First-principles data

| Formula | Symmetry | Functional | Energy of formation [eV/atom] |
|---|---|---|---|
| CoNi4Si10 | I4/m | PET-OMat-S (machine-learned potential) | -0.39 |
| Cd1 Hg2 Se4 Sn1 | Pmmm | PET-MAD-S 1.6 (machine-learned potential) | -0.33 |